Crystal  System  Functional  Remark  Result
fluorinated monoclinic HfO2(-111) surface at a F coverage of 18.3 nm⁻²  reaction Hf(CH3COO)2* + F* + CH3COOH(g) → Hf(CH3COO)3* + HF(g) at a top Hf atom (originally bonded to already come out onto the surface, 6.3 Å from its site, and has 6 F), on a reconstructed surface, cell area 1.31 nm²  RPBE//r2SCAN+rVV10  not checked against measurements; crowded by its periodic images; includes a rearrangement of the surface; the surface has many rebuilt forms, and lower ones may exist; the surface is metastable, as it has a lower form  reaction energy for uptake of the ligand 0.53 eV
Al(CH3CH(CH2)CH3)(N(CH3)2) adsorbed on Al-terminated Al3Ta(110)  -  RPBE//rev-vdW-DF2  the same calculation in rev-vdW-DF2 missed its lab check  E_f (vs. Al(s), CH4(g), NH3(g), H2(g)) 4.65 eV